Pm-3m SrHg(100) on Pm-3m RuAl(100) / r2SCAN+rVV10 / work of separation W_sep 2.87 J/m2 / shortest film–substrate distance 2.66 Å / contact potential difference V_CPD -0.50 eV
Pm-3m SrMg(100) on I-4 Cu2ZnSnSe4(100) / r2SCAN+rVV10 (remark: this method failed a lab check: work of separation) / work of separation W_sep 2.99 J/m2
film of amorphous Ta₀.₅Y₀.₅O₁.₂₂N₀.₅₂ on GaN / r2SCAN with hybrid band edges (remark: a learned potential made the glass) / hole barrier height 0.08 eV
PtCoO₂(0001) grown on Ba₂Bi₂O₅(100) / r2SCAN+rVV10 / shortest film–substrate distance 1.95 Å / interfacial dipole 1.41 eV
AlF₃(10-14) grown on CuInSe₂(110) / r2SCAN+rVV10 / work of separation W_sep 0.58 J/m2 / shortest film–substrate distance 2.23 Å / interfacial dipole 1.38 eV
Nb₅Te₄(110) grown on LaCuOSe(100) / r2SCAN+rVV10 / shortest film–substrate distance 2.16 Å / interfacial dipole 0.97 eV
PdSi(011) (MnP type)–Pd(111) interface / r2SCAN+rVV10 / interfacial spacing d 1.66 Å
film of amorphous Zr₀.₉Y₀.₁O₁.₉₅ on AlGaAs₂ / r2SCAN with hybrid band edges (remark: a learned potential made the glass; this method failed its lab check) / electron barrier height 0.796 eV / hole barrier height 2.954 eV